Simulation summary

TiSe3 in P21/m
functional: r2SCAN+D3(BJ)
average distance d_avg from Ti to the 8 nearest atoms: 2.665 Å